an isolated slab with 6 metal-atom layers built from bulk P21/c HfO2 in the (-111) orientation (with 2 H2O taken up on each face, doped with 1 Al for Hf and 1 interstitial H per 44 Å² cell, dopants in the second cation layer) was studied in one-shot HSE06 on r²SCAN+rVV10 orbitals and geometries (remark: the same calculation in r2SCAN+rVV10 missed its lab check), where its E(Al in the given layer) − E(Al at the film center) equals -0.082 eV per Al.